First-principles data

Sc2WC3 (Immm) / DFT (r2SCAN) / shear modulus: 178 GPa / Young's modulus of elasticity: 426 GPa
SbAsTe2S (P3m1) / r2SCAN+rVV10 / shear modulus: 19 GPa / Young's modulus of elasticity: 48 GPa
InTa2AsSe2 (P-6m2) / r2SCAN+rVV10 / shear modulus: 30 GPa / Young's modulus of elasticity: 78 GPa
La<sub>3</sub>YGa<sub>4</sub>O<sub>12</sub> (#161) / DFT (r2SCAN) / maximum longitudinal piezoelectric stress coefficient: 3.02 C/m2 / d<sub>33</sub>,max: 11.5 pC/N / g<sub>33</sub>,max: 28.1 mV m/N / highest piezoelectric charge constant in shear: 8.9 pC/N / hydrostatic piezoelectric coefficient d<sub>h</sub>: 9.9 pC/N / maximum electromechanical coupling coefficient k_t²: 8.1 %
Cs5SnAs2P (P21/c) / r2SCAN+rVV10 / density: 4.62 g/cm³ / atomisation energy per atom: 2.46 eV per atom
Cd<sub>2</sub>P<sub>2</sub>Se<sub>6</sub> (#148) / PBEsol, with the gap widened to HSE06's / ε<sub>∞</sub> (scissor-corrected to the HSE06 gap): 7.6 / static dielectric constant with the band gap corrected to the HSE06 value: 14.1
ZnGa<sub>2</sub>GeP<sub>4</sub> (#121), (102) surface / DFT (r2SCAN) / ionization potential: 5.49 eV
Ti<sub>2</sub>TaS<sub>6</sub> (#162) / isotropic Eliashberg theory in r2SCAN / r2SCAN superconducting transition temperature from isotropic Eliashberg theory: 0.7 K